HfGeTe3 (Pnma) | r²SCAN+rVV10 | r2SCAN-BTE phonon thermal conductivity at 300 K, maximised over all directions: 3.58 W m⁻¹ K⁻¹
AcBi (Fm-3m), temperature: 300 | r2SCAN (remark: without scattering by electrons; metallic, and in good metals electrons carry most of the heat; the lattice part leaves out scattering by electrons, so may be too high) | r2SCAN-BTE phonon thermal conductivity at 300 K, maximised over all directions: 11.70 W m⁻¹ K⁻¹ | isotropic average of the lattice thermal conductivity tensor at 300 K without isotopic disorder (phonon Boltzmann equation, r2SCAN meta-GGA): 11.70 W m⁻¹ K⁻¹ | lattice thermal conductivity κa at 300 K from r2SCAN BTE calculations: 11.70 W m⁻¹ K⁻¹ | lattice contribution to the thermal conductivity along b at 300 K (Boltzmann transport, r2SCAN meta-GGA): 11.70 W m⁻¹ K⁻¹ | c-axis κ_lat at 300 K from first-principles Boltzmann transport (r²SCAN): 11.70 W m⁻¹ K⁻¹
LaGeSe3 (P2_1/c) | r²SCAN+rVV10 | r2SCAN-BTE phonon thermal conductivity at 300 K, maximised over all directions: 1.47 W m⁻¹ K⁻¹
CuCdAlS3 (Cm) | r2SCAN | r2SCAN-BTE phonon thermal conductivity at 300 K, maximised over all directions: 6.88 W m⁻¹ K⁻¹